Computed values

| compound | case | method | remark | total electron impact ionisation cross-section at 50 eV [Å²] | total electron impact ionisation cross-section at 70 eV [Å²] | total electron impact ionisation cross-section at 100 eV [Å²] | total electron impact ionisation cross-section at 200 eV [Å²] | total electron impact ionisation cross-section at 500 eV [Å²] | total electron impact ionisation cross-section at 1000 eV [Å²] |
|---|---|---|---|---|---|---|---|---|---|
| gaseous RhCp(NCMe) | name: (acetonitrile)(cyclopentadienyl)rhodium | binary-encounter-Bethe (BEB) theory on Hartree-Fock orbitals with an ωB97M-V threshold | not checked against measurements; Hartree-Fock's electronic state may differ from DFT's | 23.2 | 24.3 | 23.7 | 18.9 | 11.2 | 6.82 |